* AuTeI (space group P21/c): PBE+D3(BJ) (remark: doubtful) orientationally averaged effective hole mass (harmonic average) 1.215 m_e
* MgGeO2 (space group P4mm): GGA-PBE orientationally averaged effective hole mass (harmonic average) 1.570 m_e
* Sn3PO4F3 (space group R3), (0001) plane strained biaxially by +0.5%: LDA orientationally averaged effective hole mass (harmonic average) 2.561 m_e, elastic strain energy 0.098 meV atom⁻¹, avg. in-plane stress (+ = tension) 0.203 GPa
* SnSiO4 (space group C2), pressure: 3 GPa: PBEsol+D3(BJ) (remark: doubtful) orientationally averaged effective hole mass (harmonic average) 5.876 m_e
* wolframite-type magnesium wolframate (space group P2/c), (100) plane strained biaxially by -0.8%: AM05 (remark: doubtful) orientationally averaged effective hole mass (harmonic average) 2.357 m_e
* cubic LaAlO3 (space group Pm-3m), +4.5% biaxial strain in the (111) plane: PBE+D3(BJ) (remark: doubtful) orientationally averaged effective hole mass (harmonic average) 0.965 m_e
* ZrSn2S2Se4 (space group P3m1): LDA (remark: doubtful: the gap is so narrow that the bands may be inverted) orientationally averaged effective hole mass (harmonic average) 0.263 m_e
* MgCd4ZnS6 (space group P3m1), (10-10) plane strained biaxially by -2.4%: GGA-PBEsol orientationally averaged effective hole mass (harmonic average) 0.454 m_e, elastic strain energy 7.695 meV atom⁻¹, avg. in-plane stress (+ = tension) -2.058 GPa
* LiCuS (space group P63/mmc), (0001) biaxial strain, ε_∥ = +3%, ε_⊥ = 0: GGA-PBE orientationally averaged effective hole mass (harmonic average) 0.243 m_e, elastic strain energy 18.81 meV atom⁻¹, avg. in-plane stress (+ = tension) 6.102 GPa
* hafnium zirconate (space group Pc), under uniaxial strain of +0.8% in the [010] direction: GGA-PBEsol orientationally averaged effective hole mass (harmonic average) 1.991 m_e, elastic strain energy 0.640 meV atom⁻¹, uniaxial stress (+ tensile, − compressive) 2.479 GPa
* CdHg2Zn3Te6 (space group Cm): GGA-PBEsol (remark: doubtful: the gap is so narrow that the bands may be inverted) orientationally averaged effective hole mass (harmonic average) 0.078 m_e
* lanthanum copper oxyselenide (space group P4/nmm): LDA orientationally averaged effective hole mass (harmonic average) 0.534 m_e; vs lab value: LaCuOSe (P4/nmm): hole mass 1.6 m_e (film, 1.7e+21 carriers per cm³, Mg-doped, degenerate, Drude analysis with Hall data, free-carrier absorption)